GGA-PBEsol predicts that O3-NaScO2 has a strong-absorption onset (α = 10 μm⁻¹) of 4.694 eV, a reflectance at 589 nm of 12.37 %, a RI at 589 nm of 2.085, an optical extinction coefficient at a wavelength of 589 nm of 0.000, a RI at 193 nm of 2.343 and an optical extinction coefficient at a wavelength of 193 nm of 0.876.
EAM (force field) gives MoPt4Ni3 (I4/mmm) (at 3 gigapascals) a volume of 13.2 Å³ per atom.
GGA-PBEsol predicts that W2Mn3Au (P63/mmc) has a density of states N(E) averaged over approximately EF ± 0.4 eV of 1.192 states/eV per atom, a spin polarisation near the Fermi level of 25.26 %, a Hill shear modulus of 73.28 GPa, a VRH Young's modulus of 203.0 GPa, an elastic constant C11 of 385.5 GPa and an elastic constant C12 of 286.6 GPa.
GGA-PBEsol gives TiZnSn (P63/mmc) (remark: without LO-TO splitting) a highest-frequency Γ mode without LO–TO splitting of 200 1/cm.
TM predicts that Cs2KVI6 (Fm-3m) (remark: doubtful: the average over energy may be far from the value at the Fermi level itself, and can even change the other way) has a density of states N(E) averaged over approximately EF ± 0.2 eV of 0.749 states/eV per atom.
GGA-PBEsol gives Mg2HfZrN4 (P2/m) a volume of 11.2 Å³ per atom.
r²SCAN gives Mn2FeCo (Amm2) (-1% biaxial strain in the (001) plane) a density of states N(E) averaged over approximately EF ± 0.2 eV of 1.239 states/eV per atom, a strain energy of 3.825 meV per atom and a mean in-plane normal stress in the tension-positive convention of -6.005 GPa.
EAM (force field) predicts that Pt4Au3 (R3) has an elastic constant C44 of 30.93 GPa, a VRH Poisson's ratio of 0.423, a longitudinal sound velocity vl (polycrystalline) of 3.663 km/s, an aggregate shear-wave velocity VS of 1.340 km/s and a Debye characteristic temperature from elastic data of 180.6 K.
r²SCAN gives Pd5Ag2S (I4mm) a density of states N(E) averaged over approximately EF ± 0.2 eV of 0.356 states/eV per atom, a Hill shear modulus of 30.96 GPa, a VRH Young's modulus of 85.60 GPa, an elastic constant C11 of 137.0 GPa, an elastic constant C12 of 116.7 GPa and an elastic constant C13 of 93.92 GPa.
r²SCAN gives W2Co2NiRh (C2) (under biaxial strain of +0.8% in the (001) plane) a volume of 12.8 Å³ per atom.
mBJ predicts that indium vanadate-V (under biaxial strain of +1% in the (100) plane) has a hole effective mass mh* harmonically averaged over directions of 1.615 m_e.
HSE gives AuCu2In2 (I4mm) a calculated Eg of 0.00 eV.